{"formula": "Sr2Cu2O5", "sg": "Pbam", "case": "+2.4% uniaxial strain along [100]", "xc": "MVS", "density of states within about 0.4 eV of the Fermi level [states/eV per atom]": 0.615}
{"formula": "tetragonal C12H36Br2P4Tc", "sg": "I-42m", "case": "external pressure of 3 GPa", "xc": "r2SCAN+rVV10", "density of states within about 0.4 eV of the Fermi level [states/eV per atom]": 0.051, "spin polarisation near the Fermi level [%]": -98.93, "largest spin moment on one atom [μB]": 0.805}